{"formula": "CrVMoTaC2", "sg": "P4mm, no. 99", "xc": "HSE06", "electronic density of states near the Fermi level (within about 0.2 eV) [states/eV per atom]": 0.416, "polycrystalline shear modulus in the Voigt-Reuss-Hill approximation [GPa]": 185.3, "Young's modulus (Voigt–Reuss–Hill average) [GPa]": 459.6, "elastic constant C11 [GPa]": 533.8, "elastic constant C12 [GPa]": 226.2, "elastic constant C13 [GPa]": 146.5}
{"formula": "SnInAg2Sb2", "sg": "R3m, no. 160", "xc": "optB88-vdW", "electronic density of states near the Fermi level (within about 0.2 eV) [states/eV per atom]": 0.427}
{"formula": "PdNiTi2La", "sg": "I4mm, no. 107", "xc": "vdW-DF-cx", "electronic density of states near the Fermi level (within about 0.2 eV) [states/eV per atom]": 0.965}
{"formula": "NbCo2B2", "sg": "I4/mmm", "xc": "PBEsol", "electronic density of states near the Fermi level (within about 0.2 eV) [states/eV per atom]": 0.648, "polycrystalline shear modulus in the Voigt-Reuss-Hill approximation [GPa]": 188.7, "Young's modulus (Voigt–Reuss–Hill average) [GPa]": 469.0, "elastic constant C11 [GPa]": 494.3, "elastic constant C12 [GPa]": 215.1, "elastic constant C13 [GPa]": 199.7}
{"formula": "NiNb", "sg": "P4/mmm, no. 123", "case": "same cell size and shape as VNi", "xc": "HSE06", "electronic density of states near the Fermi level (within about 0.2 eV) [states/eV per atom]": 0.438, "spin polarization around the Fermi energy [%]": 12.40, "maximum local spin moment [μB]": 0.308}
{"formula": "Al2Ag2Mg", "sg": "C2/m, no. 12", "case": "biaxial ε∥ = +2.4%, (001) plane", "xc": "r²SCAN+SOC", "electronic density of states near the Fermi level (within about 0.2 eV) [states/eV per atom]": 0.228, "average in-plane stress (tensile positive) [GPa]": 2.487}
{"formula": "AgPdSc", "sg": "Cmcm, no. 63", "case": "sheared by +4.5% between the [010] and [100] axes", "xc": "BEEF-vdW", "electronic density of states near the Fermi level (within about 0.2 eV) [states/eV per atom]": 0.524, "E(ε) − E(0) [meV per atom]": 6.082, "shear stress τ [GPa]": 2.354}
{"formula": "Sn3Rh5", "sg": "Cmmm, no. 65", "xc": "r²SCAN+SOC", "electronic density of states near the Fermi level (within about 0.2 eV) [states/eV per atom]": 0.535}
{"formula": "Cu5In", "sg": "C2/m", "case": "+3% biaxial strain in the (001) plane, other dimensions held", "xc": "r²SCAN+SOC", "electronic density of states near the Fermi level (within about 0.2 eV) [states/eV per atom]": 0.311}
{"formula": "β-lithium aluminide", "case": "biaxial ε∥ = +2.25%, (110) plane", "xc": "HSE06", "remark": "doubtful: the k-mesh, or the interpolation on it, may be too coarse", "electronic density of states near the Fermi level (within about 0.2 eV) [states/eV per atom]": 0.129}
{"formula": "cubic perovskite strontium ferrate(IV)", "sg": "Pm-3m, no. 221", "case": "+3% equibiaxial strain in (110), other strain components zero", "xc": "HSE06", "electronic density of states near the Fermi level (within about 0.2 eV) [states/eV per atom]": 0.086, "spin polarization around the Fermi energy [%]": 99.98, "maximum local spin moment [μB]": 3.716, "E(ε) − E(0) [meV per atom]": 23.62, "average in-plane stress (tensile positive) [GPa]": 10.39, "experiment": "unstrained SrFeO3 (perovskite, Pm-3m): ordered moment = 2.7 μB (for Fe, 77 K, helical spin structure)"}
{"formula": "AuPt6As", "sg": "Fm-3m, no. 225", "xc": "AM05+SOC", "electronic density of states near the Fermi level (within about 0.2 eV) [states/eV per atom]": 0.911}
{"formula": "ordered Hf0.5Zr0.5Li", "sg": "P4mm, no. 99", "xc": "WC", "electronic density of states near the Fermi level (within about 0.2 eV) [states/eV per atom]": 0.728, "mean carrier speed at the Fermi energy [10⁵ m/s]": 2.583}
{"formula": "ZnTi2Ge3", "sg": "Amm2, no. 38", "case": "biaxial ε∥ = -1%, (100) plane", "xc": "HSE06", "electronic density of states near the Fermi level (within about 0.2 eV) [states/eV per atom]": 0.363, "E(ε) − E(0) [meV per atom]": 2.242, "average in-plane stress (tensile positive) [GPa]": -2.343}
{"formula": "NbRh", "sg": "P4/mmm", "xc": "optB88-vdW", "electronic density of states near the Fermi level (within about 0.2 eV) [states/eV per atom]": 0.854, "mean carrier speed at the Fermi energy [10⁵ m/s]": 5.915}
{"formula": "Ga2Ir2Y", "sg": "I4/mmm, no. 139", "xc": "PBEsol", "electronic density of states near the Fermi level (within about 0.2 eV) [states/eV per atom]": 0.473}